{"compound": "ordered GaP0.875As0.125", "space_group": "Fmm2, #42", "method": "MACE-MPA-0+D3(BJ) (machine-learned potential)", "energy of formation [eV per atom]": -0.40}
{"compound": "Mo2Si", "space_group": "P-31m", "method": "DFT (r2SCAN)", "energy of formation [eV per atom]": 0.28}
{"compound": "Nb2C", "space_group": "Pnma, #62", "method": "GAM", "energy of formation [eV per atom]": -0.22, "experiment": "Nb2C (β): formation enthalpy -195 kJ/mol (298.15 K)"}
{"compound": "VSi2C3", "space_group": "Cmc21", "system": "Cmc21 order with 33% unlike pairs", "method": "SevenNet-l3i5 (machine-learned potential)", "energy of formation [eV per atom]": -0.10}
{"compound": "ScPd5Ge2", "space_group": "Immm, #71", "method": "DFT (PBEsol)", "energy of formation [eV per atom]": -0.59}
{"compound": "La5OsSe4", "space_group": "I4/m, #87", "method": "rMS-RPBEl", "remark": "doubtful: it includes the strain energy of another functional's geometry", "energy of formation [eV per atom]": -1.57}
{"compound": "PtIr3Al4", "space_group": "Im-3m", "method": "RPA@PBEsol", "remark": "doubtful: it includes the strain energy of another functional's geometry", "energy of formation [eV per atom]": -0.91}
{"compound": "ordered In0.6Sc0.4N", "space_group": "C2/m, #12", "method": "PET-OMAD-S (machine-learned potential)", "energy of formation [eV per atom]": -0.70}
{"compound": "Cu2HgSiSeTe3", "space_group": "Cm, #8", "method": "DFT (r2SCAN)", "energy of formation [eV per atom]": -0.19}
{"compound": "Cd3Al2S5Se", "space_group": "R3, #146", "method": "DFT (r2SCAN)", "energy of formation [eV per atom]": -0.98}
{"compound": "Sr2LiO2I", "space_group": "R-3m, #166", "method": "DFT (PBEsol)", "energy of formation [eV per atom]": -2.28}
{"compound": "La2AlInO6", "space_group": "R-3, #148", "method": "hybrid DFT (HSE06)", "energy of formation [eV per atom]": -3.03}